First-principles data

α-cristobalite SiO2(101) with 4.9 Q³ silanols/nm², N atom (in C6H19HfN4; bonded to 2 H and N, and to Si of the surface) of the adsorbed product of the step O-Hf(NEtMe)3* + N2H4 → O-Hf(NEtMe)2(NHNH2)* + HNEtMe (earlier: Hf(NEtMe)4 binds at O-H and loses NEtMe as HNEtMe), surface concentration Γ = 0.61 nm⁻²; r2SCAN ΔSCF on r2SCAN+rVV10 geometries (remark: not checked against measurements; the product may have lower forms); core-level N 1s binding-energy shift (relative to N bonded to 2 H and N in gaseous N2H4): 0.62 eV; initial-state part of the N 1s shift (relative to N bonded to 2 H and N in gaseous N2H4): 2.33 eV; final-state (screening) part of the N 1s shift (relative to N bonded to 2 H and N in gaseous N2H4): -1.71 eV